Ir(MeCp)(cod) adsorbed on Ir(111) precovered with 1.2 (MeCp) per nm² (1.61 nm² cell, cod: 1,5-cyclooctadiene) was studied in rev-vdW-DF2, where its longest iridium-carbon bond length in the adsorbate equals 2.31 Å and its longest intra-adsorbate C-C bond length equals 1.54 Å.